{"compound": "Li₇Pb₂", "space_group": "Cmmm, No. 65", "system": "+0.75% uniaxial deformation along [100]", "method": "r2SCAN", "distance from lithium to the furthest atom in its first coordination sphere [Å]": 3.510}
{"compound": "Li₂O₂Pd", "space_group": "Immm, No. 71", "method": "PBEsol", "distance from lithium to the furthest atom in its first coordination sphere [Å]": 2.039}
{"compound": "AsK₄Li₂P", "space_group": "Amm2, No. 38", "system": "+3% (001) biaxial strain", "method": "PBE", "distance from lithium to the furthest atom in its first coordination sphere [Å]": 2.491, "out-of-plane strain ε⊥ for the (001) orientation [%]": -2.081}
{"compound": "CLi", "space_group": "Immm, No. 71", "system": "+3% (001) biaxial strain", "method": "PBEsol", "distance from lithium to the furthest atom in its first coordination sphere [Å]": 2.527, "out-of-plane strain ε⊥ for the (001) orientation [%]": -1.035}
{"compound": "LiSbS2", "space_group": "C2/c", "system": "-1% biaxial strain in the (100) plane", "method": "PBEsol", "distance from lithium to the furthest atom in its first coordination sphere [Å]": 2.708, "out-of-plane strain ε⊥ for the (100) orientation [%]": 0.627}
{"compound": "Ag₃Li₃Sn₂", "space_group": "Pmm2, No. 25", "system": "-1.5% (001) biaxial strain", "method": "PBE", "distance from lithium to the furthest atom in its first coordination sphere [Å]": 3.031, "out-of-plane strain ε⊥ for the (001) orientation [%]": 1.288}
{"compound": "lithium tellurite", "space_group": "C2/c, No. 15", "system": "-2.4% (001) biaxial strain", "method": "PBE+D3(BJ)", "distance from lithium to the furthest atom in its first coordination sphere [Å]": 1.979, "out-of-plane strain ε⊥ for the (001) orientation [%]": 1.726}
{"compound": "LiAgSe", "space_group": "P21", "system": "+1% biaxial strain in the (001) plane", "method": "PBEsol", "distance from lithium to the furthest atom in its first coordination sphere [Å]": 3.428, "out-of-plane strain ε⊥ for the (001) orientation [%]": -0.999}
{"compound": "CoLi₆MnN₄", "space_group": "I222, No. 23", "system": "+0.75% (001) biaxial strain", "method": "PBEsol", "remark": "doubtful", "distance from lithium to the furthest atom in its first coordination sphere [Å]": 2.440, "out-of-plane strain ε⊥ for the (001) orientation [%]": -0.116}
{"compound": "Li2FeO3", "space_group": "C2/m", "system": "-1% biaxial strain in the (001) plane", "method": "PBEsol", "distance from lithium to the furthest atom in its first coordination sphere [Å]": 2.119, "out-of-plane strain ε⊥ for the (001) orientation [%]": 0.523}
{"compound": "Li2TaNbO6", "space_group": "C2", "system": "+2% biaxial strain in the (100) plane", "method": "r2SCAN", "distance from lithium to the furthest atom in its first coordination sphere [Å]": 2.091, "out-of-plane strain ε⊥ for the (100) orientation [%]": -0.039}
{"compound": "LiBO2", "space_group": "P21/c", "system": "-0.75% uniaxial strain along [001]", "method": "PBEsol", "distance from lithium to the furthest atom in its first coordination sphere [Å]": 1.985, "mean strain normal to the load axis [%]": 0.030}
{"compound": "Na7LiB4O10", "space_group": "P1", "system": "+1% biaxial strain in the (001) plane", "method": "PBE", "distance from lithium to the furthest atom in its first coordination sphere [Å]": 2.394, "out-of-plane strain ε⊥ for the (001) orientation [%]": -0.922}
{"compound": "Li4Cl3Br", "space_group": "C2/m", "system": "-2.4% biaxial strain in the (010) plane", "method": "PBEsol", "distance from lithium to the furthest atom in its first coordination sphere [Å]": 2.633, "out-of-plane strain ε⊥ for the (010) orientation [%]": 1.486}
{"compound": "LiNa₅S₆", "space_group": "Amm2, No. 38", "method": "PBE", "distance from lithium to the furthest atom in its first coordination sphere [Å]": 2.880}
{"compound": "InLi₃Se₂", "space_group": "Cmme, No. 67", "method": "PBEsol", "distance from lithium to the furthest atom in its first coordination sphere [Å]": 2.615}